{"compound": "otherwise clean GaAs(001)-β2(2×4) surface", "system": "reaction Al(CH3)2* → AlCH3* + CH3(g) (desorption of a radical) at a surface As atom at the trench's edge, 2.55 nm² slab cell", "method": "r²SCAN+rVV10", "remark": "the surface rearranged as it relaxed", "length of the Al-C bond before it breaks [Å]": 1.95}